{"formula": "hexagonal GaN", "case": "B_Ga-Mn_Ga associate, charge -1, spin 5/2, about C1 symmetry, nucleus: Ga with 4 N at 1.91 to 1.96 Å, 3.2 Å from the atom with the most spin", "xc": "r²SCAN on HSE06 geometries", "⁶⁹Ga quadrupole coupling constant [MHz]": -8.75, "spin density integrated over the atom's Voronoi cell [electrons]": 0.007}